According to DFT-r2SCAN, BaMn₂PAs (I4mm) has a spin polarization near the Fermi level of 6.10 % and a largest local magnetic moment (spin contribution) of 2.957 μB.
According to DFT-PBEsol, LaRu₂SiAs (I4mm) has a heat of formation of -0.88 eV/atom.
According to DFT (LDA), B₃N₂As (P3m1) has a D(E) averaged from about 0.4 eV below to about 0.4 eV above EF of 0.081 states/eV per atom.
According to DFT-r2SCAN, a neutral Hf antisite on the Sc site (next to 12 Al and 4 Sc) in Sc₃HfAl₈ (Cm) (simulation box of 36 atoms) has a D(E) averaged from about 0.4 eV below to about 0.4 eV above EF of 0.415 states/eV per atom.
As measured, undoped V2O5 (Pmmn) has a band gap of 2.4 eV. According to DFT-r2SCAN, Zn replacing vanadium in orthorhombic divanadium pentoxide (Pmmn) (1 out of 8) has a calculated largest spacing between adjacent energy levels near the Fermi level of 0.720 eV and a calculated energy gap between occupied and unoccupied states of 0.000 eV.
At the DFT (LDA) level, CaPdGa₂Ge (I4mm) (remark: doubtful: it includes the strain energy of another functional's geometry) shows a heat of formation of -0.64 eV/atom.
According to DFT-PBEsol, Sn replacing Nb (site 2 of 4) in Nb₆WIr (Amm2) (Sn doping level: 16.7%) has a D(E) averaged from about 0.4 eV below to about 0.4 eV above EF of 0.760 states/eV per atom.
According to DFT-r2SCAN, In replacing Cd (site 3 of 3) in Rb₂Cd₅As₄ (Cmcm) (1 out of 20) has a unit-cell parameter a of 12.53 Å, a b of 7.690 Å, a unit-cell parameter c of 12.57 Å, a doped-site bond distance d_avg, averaged over the 4 nearest neighbours of 2.729 Å and a lattice volume change on a per-atom basis of 0.870 %.
At the optB86b-vdW level, the (100) SnGeSi₄ surface (I4̄m2) (H-passivated thin film, t = 8.0 Å) shows an ionisation energy of 4.58 eV.
According to DFT-HSE06, HfZr₁₂Al₃ (P4/mmm) has a D(E) averaged from about 0.4 eV below to about 0.4 eV above EF of 0.790 states/eV per atom.
At the HSE03 level, the (110) Ca₃SnSe₄ surface (P4/mmm) (film 5.9 angstroms in thickness) shows a CBM depth below vacuum of 2.36 eV.
According to DFT-PBEsol, a (001) film of WAl (~11 Å thick, outermost Al replaced by Ni) has a calculated band-gap energy of 0.00 eV.